Computed values

PBEsol on HSE06 geometries run on c-Si, Ge interstitial, charge +1, spin 1/2, about C3v symmetry, nucleus: Si with 4 Si at 2.34 to 2.49 Å and 1 Ge at 2.46 Å, 2.46 Å from the atom with the most spin, mean of 3 alike (remark: this charge is never the stable one; probably depends on the cell's size; the isotropic part lacks core polarization) finished: ²⁹Si isotropic hyperfine coupling constant = -25.8 MHz, ²⁹Si anisotropic hyperfine parameter b (with A∥ = a + 2b) = -1.86 MHz